Calculated properties

With DFT-PBEsol, we obtain for O diffusion along the coincidence interface of Rh(111) with O-terminated α-quartz SiO2(0001) (13:4 supercell match, relative rotation 13.9°, with the strain (-1.5% and -1.5%) applied to SiO2) (remark: the same calculation in r2SCAN missed its lab check; an idealized interface) a ΔE_sub of O relative to the most stable O state there of 0.19 eV and an excess energy of O on an interstitial site over the most favorable O configuration there of 0.00 eV.
With RPBE, we obtain for O diffusion along the Σ7 (321)[-111] symmetric tilt grain boundary in fcc Rh (remark: the same calculation in r2SCAN missed its lab check) a ΔE_sub of O relative to the most stable O state there of 0.10 eV and an excess energy of O on an interstitial site over the most favorable O configuration there of 0.00 eV.